Calculated properties

Q: What does r²SCAN+rVV10 give for rhombohedral GaSbTe2 [R-3m]?
A: The cell volume per atom is 29 Å³ per atom.

Q: What does r²SCAN+rVV10 give for monoclinic SrPdPtBi2 [P21/m]?
A: The cell volume per atom is 25 Å³ per atom.

Task: estimate the DFT-r2SCAN result for tetragonal Ba3Cu2O4F2 [I4/mmm].
Answer: cell volume per atom 16 Å³ per atom

Task: estimate the r²SCAN+rVV10 result for rhombohedral Ba4US6 [R-3c].
Answer: cell volume per atom 30 Å³ per atom

Task: estimate the DFT-r2SCAN result for V2WCr3 [Cmmm].
Answer: cell volume per atom 13 Å³ per atom

Q: What does DFT-r2SCAN give for tetragonal Ca2Pd3AuGa4 [P-4m2]?
A: The cell volume per atom is 19 Å³ per atom.

Task: estimate the DFT-r2SCAN result for K6Pb2O5 [P-1].
Answer: cell volume per atom 23 Å³ per atom

Q: What does DFT-r2SCAN give for Cs4NaNp3O12 [Immm]?
A: The cell volume per atom is 17 Å³ per atom.

Q: What does DFT-r2SCAN give for trigonal Y2CuAgGa2 [P3m1]?
A: The cell volume per atom is 20 Å³ per atom.

Task: estimate the r²SCAN+rVV10 result for RbNaSrCl4 [P21/m].
Answer: cell volume per atom 30 Å³ per atom

Task: estimate the DFT-r2SCAN result for AuSb2As [Cm].
Answer: cell volume per atom 24 Å³ per atom

Q: What does DFT-r2SCAN give for hexagonal ZrAuIn [P63/mmc]?
A: The cell volume per atom is 20 Å³ per atom.